According to ωB97X-D3(BJ), the exchange reaction WCl<sub>5</sub>(g) + SiH<sub>2</sub>I<sub>2</sub>(g) → WCl<sub>4</sub>I(g) + SiH<sub>2</sub>ClI(g) has a W-Cl distance (reacting bond in the first reactant) of 2.30 Å, a W-Cl Mayer bond order (reacting bond in the first reactant) of 1.10, a Hirshfeld charge on the W in the first reactant of 0.51 e, a Si-I distance (reacting bond in the second reactant) of 2.41 Å, a Si-I Mayer bond order (reacting bond in the second reactant) of 1.18 and a Hirshfeld charge on the Si in the second reactant of 0.24 e.
At the PBE0-D3(BJ) level, gaseous WCl4(NH2)2 shows a W-Cl distance (centre to ligand) of 2.307 Å, a W-N distance (centre to ligand) of 1.957 Å, an intrinsic atomic orbital charge on the central W of 1.48 e and a Bader charge on the central W of 2.68 e.
According to ωB97X-D3(BJ), the pre-reaction complex of the gas-phase reaction WCl<sub>5</sub> + HOSiH<sub>2</sub>OSiH<sub>2</sub>OH → W(OSiH<sub>2</sub>OSiH<sub>2</sub>OH)Cl<sub>4</sub> + HCl (doublet; path: proton relay through the neighboring OH; second reactant: a molecular model of a pair of neighbouring silanols; surface modeled: silica) has a W-Cl distance (bond that the reaction breaks) of 2.32 Å, a W-Cl Mayer bond order (bond that the reaction breaks) of 1.03, a H-O distance (shorter bond that the reaction breaks) of 0.96 Å, a H-O Mayer bond order (shorter bond that the reaction breaks) of 0.94, a H-O distance (longer bond that the reaction breaks) of 0.99 Å and a H-O Mayer bond order (longer bond that the reaction breaks) of 0.83.
According to PBE0-D3(BJ), gaseous WCl4 has a W-Cl distance (centre to ligand) of 2.237 Å, an intrinsic atomic orbital charge on the central W of 1.14 e and a Bader charge on the central W of 1.99 e.
According to ωB97X-D3(BJ), the insertion WCl<sub>5</sub>(g) + SiF<sub>2</sub>(g) → W(SiClF<sub>2</sub>)Cl<sub>4</sub>(g) has a W-Cl distance (broken bond, in the product) of 2.87 Å, a W-Cl Mayer bond order (broken bond, in the product) of 0.26, a W-Si distance (new bond in the product) of 2.47 Å, a W-Si Mayer bond order (new bond in the product) of 0.91, a Si-Cl distance (new bond in the product) of 2.07 Å and a Si-Cl Mayer bond order (new bond in the product) of 1.07.
At the ωB97X-D3(BJ) level, the WCl<sub>6</sub> + AlH(CH<sub>3</sub>)<sub>2</sub> → WHCl<sub>5</sub> + Al(CH<sub>3</sub>)<sub>2</sub>Cl ligand-exchange transition state in the gas phase (on the singlet potential energy surface) shows a W-Cl distance (breaking bond) of 2.42 Å, a W-Cl Mayer bond order (breaking bond) of 0.77, a Al-H distance (breaking bond) of 1.60 Å, a Al-H Mayer bond order (breaking bond) of 0.82, a W-H distance (forming bond) of 3.12 Å and a W-H Mayer bond order (forming bond) of 0.13.
At the ωB97X-D3(BJ) level, the gas-phase insertion WCl5 + SiCl2 → W(SiCl3)Cl4 shows a W-Cl distance (broken bond, in the product) of 4.01 Å, a W-Cl Mayer bond order (broken bond, in the product) of 0.03, a W-Si distance (new bond in the product) of 2.49 Å, a W-Si Mayer bond order (new bond in the product) of 0.86, a Si-Cl distance (new bond in the product) of 2.02 Å and a Si-Cl Mayer bond order (new bond in the product) of 1.27.